DD-PBE0 on HSE06 geometries run on wurtzite gallium mononitride, interstitial Ir, charge 0, spin 1/2, about Cs symmetry, nucleus: N with 3 Ga at 1.88 to 2.02 Å and 1 Ir at 1.99 Å, 1.99 Å from the atom with the most spin, mean of 2 alike finished: isotropic part of the nitrogen-14 hyperfine tensor = 7.11 MHz, dipolar hyperfine coupling T of ¹⁴N (A∥ = A_iso + 2T) = 9.89 MHz, ¹⁴N quadrupole coupling constant e²qQ/h = -1.11 MHz, spin density integrated over the atom's Voronoi cell = 0.190 electrons